{"formula": "low-density a-InGaZnO₄ (ρ = 5.53 g/cm³)", "case": "Zn atom (neighbours O at 1.88, 1.95, 2.05 and 2.12 Å; nearest metal In at 2.96 Å; 2.42 Å from the defect) at an O vacancy (charge +1; the missing O was bonded to 2 In and 2 Zn; nearest metals In at 1.9 Å, In at 2.2 Å, Zn at 2.4 Å, Zn at 3.1 Å and Zn at 3.6 Å)", "xc": "r²SCAN", "remark": "a learned potential made the glass; this form is never the stable one in HSE06", "N_s↑ − N_s↓ in the atom's PAW sphere [electrons]": 0.006, "p-orbital spin population in the atom's PAW sphere [electrons]": 0.004, "d-projected spin population within the atomic PAW sphere [electrons]": 0.006}